Formula, Space group, Functional, Result
LiPbAs, P42/mmc, r2SCAN meta-GGA, mean atomic volume 28.1 Å³/atom
Ru2Sc3, P63/m, DFT (PBE), lowest zone-center optical phonon frequency (negative if imaginary) 44.62 cm⁻¹